Computed values

Formula; Space group; Case; Method; Remark; Average DOS within approximately ±0.2 eV of the Fermi level [states/eV per atom]
AgNi2Sn; Pmm2; on the lattice of AgCu2Sn; DFT-PBEsol; doubtful; 0.691